{"formula": "CdCu2GeS2Te2", "sg": "Fmm2", "xc": "HSE06", "volume [Å^3/atom]": 24.3}
{"formula": "TaPd", "sg": "P4/mmm", "xc": "r2SCAN", "crystallographic density Dx [g/cc]": 14.87, "average nearest-neighbor distance ⟨dNN⟩ [angstrom]": 2.798, "a-axis length [angstrom]": 2.798, "cell parameter along the c axis [angstrom]": 4.100, "average distance from the Pd site to its 12 nearest neighbors [angstrom]": 2.832}
{"formula": "N4Ta2TiZr", "sg": "Cmmm", "xc": "PBEsol", "volume [Å^3/atom]": 10.5}
{"formula": "MgZn4Se5", "sg": "I-4m2", "case": "-3% biaxial strain in the (001) plane", "xc": "PET-MAD-S 1.6 (machine-learned potential)", "volume [Å^3/atom]": 22.8}